First-principles data

Crystal	Space group	Functional	Remark	Result
MoWTaC3	R3	r2SCAN	-	volume 11 Å³/atom
InCuIrZr	F-43m	HSE06	without LO-TO splitting	top zone-centre optical mode 192 cm⁻¹